compound  symmetry  theory  remark  energy of formation [eV/atom]
AlGa₂B₃N₂As₄  Cm  PET-MAD-S 1.6 (machine-learned potential)  -  -0.18
BiLaCa₂O₆  R3̄  DFT (r2SCAN)  -  -2.58
Pt9Al2Ga  P-3m1  DFT (PBEsol)  -  -0.62
In₂TlCsI₄  P2/m  MS2  doubtful: it includes the strain energy of another functional's geometry  -0.79
NiCuY₂  P4/mmm  DFT (r2SCAN)  -  -0.28
BiBa₂SbO₆  R3̄  DFT (r2SCAN)  -  -2.24
Al₂Cu₃Mo  P4/mmm  DFT (PBEsol)  -  -0.07
La₂CCl₂  P3̄m1  TM  doubtful: it includes the strain energy of another functional's geometry  -1.49